zinc-blende SrO in F-43m / LDA / direction-averaged optical dielectric constant: 3.470 / long-wavelength index of refraction (isotropic average): 1.863 / birefringence n∥ − n⊥ relative to the optic axis: 0.000; vs experiment: SrO (Fm-3m): refractive index = 1.871 (at 589 nm); SrO (rock-salt, Fm-3m): electronic permittivity = 3.2
SnNa2Cl4F2 in C2/m / PBEsol / direction-averaged optical dielectric constant: 2.771 / long-wavelength index of refraction (isotropic average): 1.665